free-standing (10-10) film of 4 cation layers cut from hexagonal (P-3m1) La2O3, indexed on a 3.9 × 3.9 × 6.1 Å cell, bare by r2SCAN+rVV10 (remark: not checked against measurements; it may have no barrier to the lower form; only metastable) → effective coordination number (ECN) in cation layer 1, counting from the face with higher E_vac 4.6, effective coordination number (ECN) in cation layer 2, counting from the face with higher E_vac 5.8, effective coordination number (ECN) in cation layer 3, counting from the face with higher E_vac 5.8, effective coordination number (ECN) in cation layer 4, counting from the face with higher E_vac 4.6